Simulation summary

Compound, Symmetry, Functional, Hole mass (harmonic mean over directions) [m_e]
SrSn2Se3, No. 71, DFT (r2SCAN), 0.154